First-principles data

compound, symmetry, system, theory, remark, result
antifluorite Li2Se, -, -, GGA-PBEsol, -, ν (Hill average) 0.196; longitudinal acoustic velocity (polycrystalline average) 4.923 km s⁻¹; v_t (polycrystal) 3.028 km s⁻¹; Debye temperature from elastic constants 383.0 K
hexagonal PdTe, -, at 3 GPa, rev-vdW-DF2, without LO-TO splitting, top zone-centre optical mode 178 cm-1
WTaAl2, "P4/mmm, #123", -, GGA-PBE, -, density of states within about 0.2 eV of the Fermi energy 0.606 states/eV per atom; mean Fermi speed 4.845 10⁵ m/s
TiZrN2, P-6m2, -, GGA-PBEsol, -, mass per unit volume 6.574 g/cm³; average nearest-neighbour interatomic distance 2.175 Å; unit-cell edge length a 3.046 Å; lattice constant c 5.252 Å; average distance from the Ti site to its 6 nearest neighbors 2.154 Å